Calculated properties

| Formula | Space group | Theory | Result |
|---|---|---|---|
| La3RhIrPdSn3 | P-6 | r²SCAN | ε$_2$^inter(0.5 eV) 32; ε$_2$^inter(0.75 eV) 16; ε$_2$^inter(1 eV) 14; ε$_2$^inter(1.25 eV) 21; ε$_2$^inter(1.5 eV) 25; ε$_2$^inter(2 eV) 23 |
| Ir$_2$YZr$_3$ | No. 26 | r²SCAN | ε$_2$^inter(0.5 eV) 56; ε$_2$^inter(0.75 eV) 34; ε$_2$^inter(1 eV) 25; ε$_2$^inter(1.25 eV) 22; ε$_2$^inter(1.5 eV) 20; ε$_2$^inter(2 eV) 19 |
| Ba$_2$O$_4$Sb | No. 139 | r²SCAN | ε$_2$^inter(0.5 eV) 0.00; ε$_2$^inter(0.75 eV) 0.00; ε$_2$^inter(1 eV) 0.00; ε$_2$^inter(1.25 eV) 0.00; ε$_2$^inter(1.5 eV) 0.00; ε$_2$^inter(2 eV) 0.00 |
| Mg2ZnIn2 | Amm2 | r²SCAN | ε$_2$^inter(3 eV) 6.3; ε$_2$^inter(5 eV) 1.3 |
| CsCl-type SbY | - | r2SCAN+rVV10 | ε$_2$^inter(3 eV) 15; ε$_2$^inter(5 eV) 7.8 |
| As$_3$GeLa$_8$Se$_4$ | No. 166 | r2SCAN+rVV10 | ε$_2$^inter(3 eV) 6.8; ε$_2$^inter(5 eV) 7.8 |
| AuGa$_2$Pd$_6$ | No. 69 | r²SCAN | ε$_2$^inter(0.5 eV) 48; ε$_2$^inter(0.75 eV) 33; ε$_2$^inter(1 eV) 30; ε$_2$^inter(1.25 eV) 23; ε$_2$^inter(1.5 eV) 19; ε$_2$^inter(2 eV) 14 |
| CLa$_6$Mg$_2$O | No. 225 | r²SCAN | ε$_2$^inter(0.5 eV) 40; ε$_2$^inter(0.75 eV) 16; ε$_2$^inter(1 eV) 10; ε$_2$^inter(1.25 eV) 18; ε$_2$^inter(1.5 eV) 22; ε$_2$^inter(2 eV) 17 |